When orthorhombic NbO6TeTl in Ima2 is calculated with DFT-r2SCAN, the mass density is 6.32 g cm⁻³, the decomposition energy (negative if stable) is -62 meV/atom and the E_coh is 4.89 eV/atom.

When orthorhombic CdCu2SiTe4 in Pmn2_1 is calculated with r²SCAN+rVV10, the mass density is 5.86 g cm⁻³, the decomposition energy (negative if stable) is 11 meV/atom and the E_coh is 3.26 eV/atom. As measured, CdCu2SiTe4 (tetragonal, I-42m) has a density of 5.8811 g/cm³ (calculated from X-ray cell).

When Pd2In in Pnma is calculated with DFT-r2SCAN, the mass density is 10.98 g cm⁻³, the decomposition energy (negative if stable) is -10 meV/atom, the E_coh is 4.10 eV/atom and the D(EF) is 0.41 per eV per atom.

We ran r²SCAN+U on monoclinic Gd2Mo4O15 in P2_1/c and found that its mass density is 4.66 g cm⁻³ and its decomposition energy (negative if stable) is 44 meV/atom.

We ran DFT-r2SCAN on orthorhombic HScSn in Pnma and found that its mass density is 5.34 g cm⁻³, its decomposition energy (negative if stable) is 159 meV/atom, its E_coh is 3.66 eV/atom and its D(EF) is 0.25 per eV per atom.

When orthorhombic Al2AuY in Cmcm is calculated with DFT-r2SCAN, the mass density is 7.31 g cm⁻³, the decomposition energy (negative if stable) is 16 meV/atom, the E_coh is 4.41 eV/atom and the D(EF) is 0.26 per eV per atom.

We ran DFT-r2SCAN on tetragonal AgLaOS in P4/nmm and found that its mass density is 6.50 g cm⁻³, its decomposition energy (negative if stable) is -16 meV/atom and its E_coh is 5.37 eV/atom. In experiments on AgLaOS (P4/nmm), the density is 6.3 g/cm³ (directly measured, not from X-ray cell, measured density).

We ran r²SCAN+rVV10 on monoclinic C2Hf3O in C2/m and found that its mass density is 13.06 g cm⁻³, its decomposition energy (negative if stable) is 27 meV/atom, its E_coh is 8.12 eV/atom and its D(EF) is 0.23 per eV per atom.

We ran r²SCAN+U on triclinic AlO8W3 in P-1 and found that its mass density is 9.15 g cm⁻³ and its decomposition energy (negative if stable) is 55 meV/atom.

We ran r²SCAN+U on cubic Cu6NaO8Sc in Pm-3 and found that its mass density is 5.82 g cm⁻³ and its decomposition energy (negative if stable) is 52 meV/atom.

We ran DFT-r2SCAN on tetragonal Nb4SiZn in P4/mcc and found that its mass density is 7.80 g cm⁻³, its decomposition energy (negative if stable) is 48 meV/atom, its E_coh is 5.66 eV/atom and its D(EF) is 0.64 per eV per atom.

When rhombohedral C4O3Zr8 in R-3m is calculated with DFT-r2SCAN, the mass density is 6.78 g cm⁻³, the decomposition energy (negative if stable) is 15 meV/atom, the E_coh is 7.39 eV/atom and the D(EF) is 0.31 per eV per atom.